Relaxed structures from a DFT study of Hf on Si's site at the Frank partial of interstitial type in Si (Fd-3m)

They can include metastable forms and reference structures, such as a clean host or a free molecule. Learned potentials proposed many of the starting structures, and made any amorphous part.

The defect in the dipole's cell (HfSi623), relaxed in r2SCAN:
624
Lattice="20.0514 -20.3168 -0.0005 20.2121 20.3168 -0.0013 0 0 15.3992" pbc="T T T"
Si 25.362 -12.391 0.019
Si 18.648 -9.759 0.017
Si 14.104 -9.167 0.004
Si 20.898 -9.009 0.04
Si 14.126 -6.773 0.044
Si 25.551 6.784 0.041
Si 18.796 9.021 0.039
Si 25.559 9.176 0.001
Si 21.042 9.771 0.017
Si 14.34 12.402 0.02
Si 25.381 -10.047 0.059
Si 27.666 -9.517 0.103
Si 27.659 -7.134 0.12
Si 20.922 -6.658 0.081
Si 29.922 -6.551 0.131
Si 23.202 -5.97 0.102
Si 16.362 -5.897 0.073
Si 23.244 -3.594 0.141
Si 16.376 -3.514 0.121
Si 11.792 -2.808 0.122
Si 18.656 -2.738 0.131
Si 21.031 2.749 0.129
Si 27.891 2.824 0.119
Si 23.308 3.53 0.117
Si 16.449 3.606 0.141
Si 23.319 5.91 0.066
Si 16.493 5.982 0.1
Si 9.783 6.563 0.132
Si 18.771 6.67 0.079
Si 12.045 7.146 0.119
Si 12.051 9.528 0.103
Si 14.331 10.059 0.058
Si 29.938 -4.153 0.176
Si 25.53 -2.884 0.168
Si 18.707 -0.365 0.194
Si 20.982 0.377 0.193
Si 14.162 2.903 0.169
Si 9.761 4.166 0.176
Si 25.518 -0.462 0.28
Si 14.169 0.486 0.282
Si 11.911 -0.29 0.426
Si 27.778 0.307 0.424
Si 8.303 -1.339 1.472
Si 31.391 1.35 1.47
Si 6.016 -1.137 1.597
Si 33.678 1.148 1.594
Si 19.749 -19.152 1.743
Si 35.848 -1.944 1.735
Si 33.739 -1.113 1.651
Si 5.958 1.125 1.654
Si 3.849 1.956 1.736
Si 37.816 1.979 1.728
Si 22.091 18.348 1.73
Si 19.944 19.155 1.745
Si 17.562 -15.996 1.832
Si 19.758 -15.207 1.849
Si 6.384 -4.769 1.84
Si 8.501 -3.635 1.841
Si 31.186 3.646 1.836
Si 33.304 4.78 1.836
Si 22.131 16.007 1.834
Si 24.124 -16.062 1.865
Si 26.449 -13.252 1.941
Si 13.072 -13.211 1.864
Si 19.754 -12.875 1.891
Si 15.256 -12.234 1.883
Si 21.99 -12.144 1.918
Si 15.261 -9.876 1.925
Si 10.773 -9.578 1.877
Si 17.497 -9.02 1.925
Si 10.845 -7.197 1.886
Si 33.334 -4.729 1.895
Si 35.628 -4.244 1.867
Si 6.368 4.74 1.895
Si 28.827 7.207 1.883
Si 22.186 9.03 1.946
Si 28.86 9.586 1.882
Si 24.411 9.887 1.925
Si 17.706 12.156 1.918
Si 24.425 12.244 1.886
Si 19.939 12.884 1.896
Si 26.607 13.222 1.866
Si 13.256 13.263 1.943
Si 19.937 15.215 1.852
Si 28.759 -10.438 2.024
Si 22.015 -9.809 1.96
Si 24.294 -9.181 1.985
Si 31.005 -7.487 2.04
Si 24.311 -6.817 2.022
Si 17.515 -6.656 1.993
Si 26.591 -6.198 2.048
Si 12.968 -6.029 1.97
Si 19.778 -5.882 2.009
Si 12.96 -3.591 2.035
Si 15.218 -2.724 2.046
Si 24.463 2.747 2.049
Si 19.879 3.529 2.049
Si 26.722 3.606 2.033
Si 19.911 5.893 2.007
Si 26.708 6.043 1.968
Si 13.109 6.212 2.049
Si 22.171 6.668 1.987
Si 15.388 6.829 2.022
Si 8.701 7.5 2.04
Si 15.413 9.192 1.986
Si 17.686 9.82 1.961
Si 10.969 10.449 2.027
Si 26.625 -3.79 2.083
Si 19.811 -3.518 2.051
Si 28.903 -3.145 2.135
Si 22.099 -2.788 2.069
Si 22.122 -0.411 2.125
Si 17.567 0.423 2.126
Si 17.592 2.799 2.069
Si 10.793 3.159 2.137
Si 13.07 3.806 2.085
Si 15.299 -0.331 2.176
Si 24.388 0.352 2.177
Si 28.814 -0.707 2.424
Si 10.877 0.722 2.425
Si 8.828 -0.069 3.335
Si 30.865 0.079 3.332
Si 5.04 -1.929 3.544
Si 34.655 1.938 3.541
Si 32.538 -1.586 3.569
Si 2.886 -1.162 3.645
Si 36.81 1.171 3.643
Si 7.156 1.596 3.575
Si 20.766 -18.355 3.67
Si 36.847 -1.142 3.659
Si 2.853 1.15 3.66
Si 18.933 18.355 3.676
Si 20.842 -16.018 3.758
Si 23.054 -15.264 3.792
Si 16.464 -15.231 3.763
Si 16.424 -12.909 3.803
Si 23.087 -12.95 3.838
Si 18.639 -12.105 3.818
Si 11.908 -10.239 3.798
Si 18.652 -9.764 3.823
Si 14.052 -9.168 3.825
Si 9.7 -6.543 3.802
Si 5.182 -4.218 3.756
Si 9.724 -4.152 3.788
Si 32.251 -3.871 3.816
Si 7.448 3.882 3.818
Si 29.959 4.161 3.783
Si 34.508 4.227 3.752
Si 29.975 6.552 3.798
Si 32.106 7.714 3.789
Si 27.727 10.246 3.814
Si 21.048 12.111 3.825
Si 27.778 12.61 3.794
Si 23.26 12.919 3.807
Si 16.617 12.961 3.84
Si 23.226 15.241 3.765
Si 16.646 15.274 3.795
Si 18.862 16.013 3.773
Si 25.368 -12.391 3.866
Si 25.412 -10.049 3.889
Si 27.687 -9.516 3.942
Si 20.903 -9.006 3.888
Si 14.123 -6.773 3.891
Si 20.925 -6.657 3.928
Si 16.356 -5.878 3.912
Si 23.321 5.911 3.916
Si 18.771 6.669 3.929
Si 25.554 6.785 3.891
Si 18.796 9.02 3.889
Si 25.569 9.177 3.851
Si 21.041 9.771 3.868
Si 14.326 10.059 3.908
Si 14.339 12.403 3.869
Si 27.661 -7.133 3.968
Si 29.923 -6.549 3.98
Si 23.205 -5.969 3.951
Si 29.939 -4.153 4.025
Si 23.245 -3.593 3.991
Si 16.372 -3.502 3.961
Si 25.531 -2.883 4.018
Si 11.795 -2.811 3.971
Si 18.657 -2.739 3.98
Si 18.708 -0.366 4.043
Si 20.983 0.378 4.042
Si 21.032 2.75 3.978
Si 27.89 2.824 3.967
Si 14.163 2.897 4.019
Si 23.309 3.531 3.967
Si 16.45 3.605 3.991
Si 9.759 4.167 4.027
Si 16.493 5.981 3.951
Si 9.781 6.564 3.981
Si 12.043 7.148 3.97
Si 12.043 9.529 3.953
Si 25.518 -0.461 4.129
Si 14.172 0.476 4.131
Si 11.912 -0.293 4.276
Si 27.778 0.308 4.274
Si 8.302 -1.34 5.322
Si 31.389 1.349 5.319
Si 6.015 -1.136 5.447
Si 33.675 1.142 5.441
Si 33.737 -1.118 5.5
Si 5.956 1.126 5.505
Si 19.75 -19.145 5.596
Si 17.355 -8.988 5.611
Si 35.848 -1.944 5.585
Si 3.847 1.956 5.586
Si 37.815 1.981 5.578
Si 22.091 18.349 5.58
Si 19.944 19.16 5.597
Si 24.122 -16.061 5.716
Si 17.561 -15.993 5.682
Si 19.768 -15.225 5.683
Si 13.066 -13.215 5.711
Si 19.771 -12.9 5.717
Si 15.246 -12.239 5.727
Si 15.184 -9.883 5.74
Si 10.79 -9.578 5.738
Si 10.847 -7.198 5.737
Si 6.385 -4.77 5.69
Si 33.333 -4.729 5.745
Si 35.628 -4.244 5.717
Si 8.502 -3.636 5.69
Si 31.182 3.645 5.684
Si 6.366 4.741 5.746
Si 33.299 4.776 5.684
Si 28.831 7.208 5.735
Si 28.871 9.587 5.738
Si 24.427 12.244 5.736
Si 19.939 12.885 5.746
Si 26.609 13.221 5.715
Si 19.937 15.216 5.702
Si 22.131 16.008 5.684
Si 26.449 -13.25 5.793
Si 22 -12.145 5.767
Si 22.083 -9.809 5.771
Si 24.342 -9.181 5.808
Si 17.504 -6.643 5.828
Si 12.968 -6.032 5.82
Si 26.711 6.044 5.819
Si 22.172 6.668 5.837
Si 22.189 9.03 5.795
Si 15.411 9.192 5.836
Si 17.684 9.82 5.811
Si 24.415 9.887 5.774
Si 17.705 12.156 5.768
Si 13.255 13.263 5.794
Si 28.751 -10.437 5.88
Si 31.004 -7.487 5.891
Si 24.316 -6.814 5.871
Si 26.595 -6.194 5.897
Si 19.783 -5.891 5.859
Si 26.629 -3.786 5.933
Si 12.962 -3.594 5.885
Si 19.811 -3.524 5.902
Si 22.101 -2.787 5.92
Si 15.223 -2.734 5.901
Si 24.464 2.749 5.899
Si 17.593 2.797 5.919
Si 19.88 3.528 5.899
Si 26.723 3.608 5.883
Si 13.07 3.804 5.934
Si 19.912 5.892 5.857
Si 13.108 6.211 5.898
Si 15.388 6.829 5.872
Si 8.7 7.5 5.891
Si 10.963 10.45 5.881
Si 28.907 -3.143 5.985
Si 22.123 -0.411 5.975
Si 15.301 -0.339 6.029
Si 17.568 0.421 5.976
Si 24.39 0.353 6.027
Si 10.792 3.159 5.986
Si 28.816 -0.704 6.274
Si 10.877 0.721 6.274
Si 8.828 -0.069 7.184
Si 30.867 0.08 7.183
Si 5.038 -1.927 7.394
Si 32.539 -1.585 7.421
Si 7.157 1.597 7.424
Si 34.648 1.926 7.39
Si 20.762 -18.34 7.526
Si 2.884 -1.158 7.495
Si 36.847 -1.141 7.51
Si 2.848 1.156 7.511
Si 36.809 1.173 7.492
Si 18.932 18.356 7.526
Si 20.834 -15.997 7.621
Si 23.052 -15.262 7.644
Si 16.442 -15.248 7.613
Si 5.181 -4.216 7.605
Si 9.725 -4.152 7.638
Si 29.963 4.165 7.635
Si 34.492 4.211 7.602
Si 29.98 6.554 7.65
Si 32.113 7.716 7.643
Si 27.778 12.61 7.644
Si 23.226 15.241 7.614
Si 16.646 15.274 7.645
Si 18.861 16.014 7.622
Si 16.392 -12.932 7.654
Si 23.088 -12.948 7.689
Si 25.367 -12.39 7.719
Si 18.631 -12.244 7.651
Si 11.934 -10.236 7.666
Hf 18.67 -9.658 7.729
Si 14.089 -9.162 7.703
Si 21.165 -8.953 7.743
Si 14.121 -6.772 7.744
Si 9.7 -6.543 7.653
Si 32.25 -3.87 7.667
Si 7.447 3.882 7.668
Si 25.555 6.785 7.74
Si 18.796 9.02 7.738
Si 25.57 9.177 7.701
Si 21.042 9.771 7.717
Si 27.728 10.245 7.665
Si 21.049 12.111 7.674
Si 14.338 12.403 7.719
Si 23.261 12.92 7.656
Si 16.616 12.961 7.69
Si 25.388 -10.046 7.758
Si 27.67 -9.516 7.802
Si 27.659 -7.132 7.819
Si 20.96 -6.623 7.783
Si 29.922 -6.55 7.831
Si 16.357 -5.904 7.772
Si 23.229 -5.935 7.803
Si 23.264 -3.568 7.842
Si 16.377 -3.521 7.819
Si 11.796 -2.812 7.821
Si 18.657 -2.743 7.831
Si 21.032 2.748 7.828
Si 27.894 2.829 7.818
Si 23.309 3.53 7.817
Si 16.45 3.605 7.84
Si 23.322 5.91 7.766
Si 16.493 5.981 7.8
Si 9.78 6.564 7.831
Si 18.771 6.669 7.778
Si 12.043 7.147 7.819
Si 12.043 9.529 7.803
Si 14.325 10.059 7.758
Si 29.939 -4.152 7.876
Si 25.545 -2.867 7.868
Si 18.708 -0.37 7.893
Si 20.983 0.376 7.893
Si 14.163 2.897 7.868
Si 9.759 4.167 7.876
Si 25.527 -0.45 7.979
Si 14.172 0.476 7.98
Si 11.912 -0.294 8.125
Si 27.784 0.316 8.124
Si 8.302 -1.34 9.172
Si 31.391 1.35 9.17
Si 6.015 -1.136 9.296
Si 33.677 1.143 9.297
Si 19.75 -19.145 9.446
Si 35.849 -1.944 9.435
Si 33.738 -1.117 9.353
Si 5.957 1.126 9.354
Si 3.847 1.957 9.437
Si 37.816 1.984 9.428
Si 22.091 18.35 9.429
Si 19.944 19.16 9.446
Si 17.562 -15.989 9.531
Si 6.385 -4.769 9.539
Si 8.502 -3.636 9.539
Si 31.183 3.646 9.538
Si 33.299 4.778 9.538
Si 22.131 16.008 9.533
Si 24.122 -16.06 9.567
Si 19.765 -15.21 9.562
Si 13.068 -13.212 9.568
Si 26.448 -13.25 9.645
Si 19.764 -12.879 9.604
Si 15.249 -12.235 9.592
Si 21.999 -12.14 9.616
Si 10.79 -9.578 9.592
Si 10.847 -7.198 9.588
Si 33.333 -4.728 9.596
Si 35.628 -4.244 9.567
Si 6.366 4.741 9.597
Si 28.831 7.208 9.585
Si 22.189 9.03 9.644
Si 28.871 9.587 9.589
Si 24.415 9.887 9.623
Si 17.705 12.156 9.617
Si 24.427 12.244 9.585
Si 19.939 12.885 9.595
Si 26.609 13.221 9.565
Si 13.255 13.263 9.644
Si 19.937 15.216 9.551
Si 28.75 -10.436 9.732
Si 15.189 -9.879 9.657
Si 22.088 -9.807 9.702
Si 24.346 -9.18 9.715
Si 31.004 -7.486 9.741
Si 24.318 -6.813 9.725
Si 17.494 -6.617 9.722
Si 26.596 -6.193 9.749
Si 12.967 -6.031 9.674
Si 19.78 -5.886 9.713
Si 12.962 -3.593 9.736
Si 24.464 2.749 9.749
Si 19.88 3.529 9.749
Si 26.724 3.608 9.733
Si 19.912 5.892 9.706
Si 26.711 6.045 9.669
Si 13.108 6.211 9.747
Si 22.172 6.668 9.686
Si 15.388 6.829 9.721
Si 8.7 7.501 9.742
Si 15.411 9.192 9.685
Si 17.684 9.82 9.66
Si 10.963 10.45 9.731
Si 17.352 -8.955 9.837
Si 26.63 -3.785 9.783
Si 19.812 -3.52 9.752
Si 28.907 -3.142 9.836
Si 22.102 -2.785 9.769
Si 15.222 -2.733 9.752
Si 22.124 -0.409 9.826
Si 17.568 0.421 9.825
Si 17.593 2.798 9.768
Si 10.792 3.159 9.835
Si 13.07 3.804 9.783
Si 15.301 -0.338 9.877
Si 24.39 0.354 9.877
Si 28.817 -0.703 10.124
Si 10.877 0.721 10.124
Si 8.828 -0.069 11.034
Si 30.867 0.081 11.034
Si 5.039 -1.928 11.243
Si 34.655 1.939 11.241
Si 32.539 -1.585 11.273
Si 2.885 -1.16 11.345
Si 36.811 1.173 11.342
Si 7.157 1.596 11.274
Si 20.765 -18.349 11.379
Si 36.847 -1.141 11.359
Si 2.851 1.152 11.361
Si 18.933 18.355 11.375
Si 20.839 -16.01 11.478
Si 23.053 -15.263 11.496
Si 16.465 -15.228 11.463
Si 16.425 -12.906 11.507
Si 23.085 -12.948 11.539
Si 18.638 -12.097 11.523
Si 11.91 -10.238 11.533
Si 9.699 -6.542 11.503
Si 5.181 -4.217 11.454
Si 9.724 -4.151 11.488
Si 32.251 -3.87 11.518
Si 7.448 3.882 11.518
Si 29.96 4.162 11.487
Si 34.508 4.229 11.452
Si 29.976 6.552 11.502
Si 32.108 7.715 11.497
Si 27.727 10.246 11.516
Si 21.048 12.111 11.523
Si 27.778 12.61 11.495
Si 23.26 12.92 11.506
Si 16.617 12.961 11.54
Si 23.225 15.241 11.463
Si 16.646 15.274 11.495
Si 18.862 16.013 11.472
Si 25.367 -12.39 11.572
Si 25.413 -10.048 11.629
Si 18.649 -9.757 11.61
Si 14.055 -9.166 11.579
Si 20.903 -9.004 11.59
Si 14.12 -6.769 11.598
Si 20.925 -6.655 11.634
Si 16.349 -5.862 11.641
Si 23.321 5.911 11.616
Si 16.493 5.981 11.649
Si 18.771 6.67 11.628
Si 25.554 6.785 11.59
Si 18.795 9.02 11.587
Si 25.569 9.177 11.551
Si 21.041 9.771 11.565
Si 14.326 10.059 11.608
Si 14.339 12.403 11.569
Si 27.687 -9.516 11.664
Si 27.662 -7.133 11.671
Si 29.924 -6.549 11.682
Si 23.206 -5.968 11.652
Si 29.939 -4.152 11.726
Si 23.245 -3.592 11.691
Si 16.37 -3.492 11.684
Si 25.532 -2.882 11.718
Si 11.795 -2.811 11.671
Si 18.657 -2.735 11.682
Si 18.708 -0.364 11.744
Si 20.983 0.379 11.743
Si 21.032 2.751 11.678
Si 27.89 2.825 11.669
Si 14.163 2.898 11.717
Si 23.309 3.531 11.667
Si 16.45 3.605 11.689
Si 9.76 4.167 11.726
Si 9.78 6.564 11.681
Si 12.043 7.147 11.669
Si 12.043 9.529 11.653
Si 25.519 -0.461 11.829
Si 14.172 0.477 11.83
Si 11.912 -0.293 11.975
Si 27.778 0.308 11.974
Si 8.302 -1.34 13.021
Si 31.392 1.352 13.02
Si 6.015 -1.136 13.146
Si 33.679 1.148 13.144
Si 33.739 -1.113 13.202
Si 5.957 1.125 13.204
Si 19.749 -19.15 13.297
Si 35.849 -1.943 13.284
Si 3.848 1.956 13.287
Si 37.816 1.981 13.278
Si 22.091 18.349 13.279
Si 19.944 19.157 13.297
Si 24.123 -16.061 13.418
Si 17.562 -15.994 13.382
Si 19.758 -15.204 13.4
Si 13.073 -13.21 13.415
Si 19.754 -12.872 13.441
Si 15.256 -12.232 13.436
Si 10.844 -7.197 13.44
Si 6.384 -4.769 13.389
Si 33.334 -4.728 13.446
Si 35.628 -4.243 13.416
Si 8.501 -3.635 13.389
Si 31.186 3.647 13.387
Si 6.367 4.74 13.447
Si 33.304 4.781 13.386
Si 28.827 7.207 13.437
Si 28.861 9.586 13.445
Si 24.425 12.244 13.435
Si 19.939 12.884 13.445
Si 26.607 13.222 13.414
Si 19.937 15.215 13.401
Si 22.131 16.007 13.383
Si 26.449 -13.251 13.495
Si 21.99 -12.143 13.465
Si 15.261 -9.875 13.474
Si 22.015 -9.807 13.511
Si 10.774 -9.578 13.453
Si 24.294 -9.18 13.537
Si 17.496 -9.017 13.518
Si 17.514 -6.652 13.543
Si 12.966 -6.029 13.525
Si 26.709 6.043 13.519
Si 22.171 6.668 13.536
Si 22.186 9.03 13.494
Si 15.413 9.192 13.534
Si 17.686 9.82 13.509
Si 24.411 9.887 13.471
Si 17.706 12.155 13.467
Si 13.256 13.263 13.494
Si 28.759 -10.438 13.588
Si 31.005 -7.487 13.591
Si 24.311 -6.817 13.573
Si 26.592 -6.198 13.598
Si 19.778 -5.88 13.561
Si 26.626 -3.79 13.633
Si 12.96 -3.59 13.588
Si 19.811 -3.516 13.601
Si 22.1 -2.787 13.619
Si 15.217 -2.719 13.611
Si 24.463 2.748 13.599
Si 17.592 2.8 13.618
Si 19.879 3.53 13.599
Si 26.722 3.607 13.584
Si 13.07 3.805 13.632
Si 19.911 5.893 13.556
Si 13.109 6.212 13.596
Si 15.388 6.829 13.571
Si 8.701 7.5 13.592
Si 10.969 10.45 13.585
Si 28.904 -3.145 13.685
Si 22.123 -0.41 13.675
Si 15.298 -0.328 13.734
Si 17.567 0.424 13.676
Si 24.389 0.352 13.727
Si 10.793 3.159 13.685
Si 28.815 -0.706 13.974
Si 10.877 0.722 13.973
Si 8.829 -0.07 14.883
Si 30.866 0.081 14.882
Si 5.039 -1.927 15.093
Si 32.539 -1.584 15.121
Si 7.158 1.595 15.124
Si 34.655 1.94 15.091
Si 20.763 -18.344 15.225
Si 2.884 -1.159 15.195
Si 36.847 -1.142 15.209
Si 2.849 1.154 15.21
Si 36.81 1.171 15.192
Si 18.932 18.352 15.225
Si 20.834 -16.001 15.319
Si 23.051 -15.262 15.344
Si 16.465 -15.228 15.313
Si 5.181 -4.217 15.305
Si 9.722 -4.149 15.338
Si 29.962 4.162 15.335
Si 34.509 4.229 15.301
Si 29.979 6.553 15.35
Si 32.113 7.716 15.343
Si 27.774 12.611 15.344
Si 23.226 15.241 15.314
Si 16.646 15.274 15.344
Si 18.862 16.011 15.322
Si 16.427 -12.907 15.355
Si 23.081 -12.947 15.388
Si 18.642 -12.1 15.371
Si 11.94 -10.236 15.366
Si 9.696 -6.54 15.353
Si 32.25 -3.87 15.367
Si 7.45 3.88 15.368
Si 27.711 10.246 15.364
Si 21.048 12.111 15.374
Si 23.26 12.919 15.356
Si 16.617 12.961 15.39
